## monolayer WS₂ supported on a monolayer of polar α-phase In₂Se₃, √7×√7 on 2×2 cells, rotated by 19°, the polar layer strained to fit, as the polar layer's dipole switches from away from WS2 to toward it
HSE06 on r²SCAN+rVV10 geometries results
remark: not checked against measurements
change in the conduction band offset (WS2's edge minus the polar layer's): -1.207 eV
change in the mean electrostatic potential at WS2's atoms relative to the polar layer's: 1.199 V